DFT results

Q: What does r2SCAN+rVV10 give for orthorhombic SbC2N2F5 in Cmcm?
A: The compression modulus is 13 GPa.

Task: estimate the r2SCAN+U result for monoclinic Mg3Cu2O5 in C2/m.
Answer: compression modulus 156 GPa